Computed values

[DFT (r2SCAN)] BiAl(PO4)2 (C2/m): P 3p PDOS per atom integrated over occupied states = 1.1, centre of gravity of the occupied P 3p states with respect to the top of the valence band = -5.21 eV, O 2p PDOS per atom integrated over occupied states = 5.1, centre of gravity of the occupied O 2p states with respect to the top of the valence band = -2.93 eV
[r2SCAN+U] BaCoNpO5 (C2/c): E_hull = 56 meV/atom, calculated density = 6.59 g/cc, energy of formation including the spin-orbit interaction = -2.826 eV per atom
[DFT (r2SCAN)] BaMn2FeH8 (P-3): Mn NQCC (absolute value) = 0.605 MHz, highest nuclear quadrupole resonance frequency of manganese = 0.182 MHz, V_zz at the Fe nucleus = -1.91 ×10²¹ V/m², EFG asymmetry parameter η at the Fe site = 0.00
[DFT (r2SCAN)] monoclinic PdRhTiSe4 (Cm, no. 8): ΔH_f = -0.79 eV per atom